{"formula": "orthorhombic LiRh3", "sg": "Imm2", "case": "(110)-oriented single crystal, current in the (110) plane at 90° to [001], completely diffuse boundary scattering at the surfaces", "xc": "r²SCAN + a Boltzmann size-effect model", "remark": "not checked against measurements; its bulk resistivity comes from a calculation that missed its lab check", "resistivity at 295 K for a film thickness of 5 nm [μΩ cm]": 27.9, "resistivity at 295 K for a film thickness of 10 nm [μΩ cm]": 22.7, "resistivity at 295 K for a film thickness of 20 nm [μΩ cm]": 20.0}